Simulation summary

pristine (0001) facet of β-phase Si3N4, Zr atom (bonded to 3 N and C, and to 3 N of the surface) of intact adsorbed ZrCp(NMe2)3, coverage = 0.67/nm2
functional: r2SCAN+rVV10
remark: the surface is metastable, as it has a lower form; partly dissociated, with a bond stretched by over 18%
minimum bond distance r_min(Zr–N): 2.36 Å
length of the longest zirconium–nitrogen bond: 2.45 Å
zirconium–carbon bond length: 2.54 Å
length of the shortest bond from zirconium to surface nitrogen: 2.31 Å
length of the longest bond from zirconium to surface nitrogen: 2.39 Å
z − z(top heavy atom of the adsorbate-free surface): 1.0 Å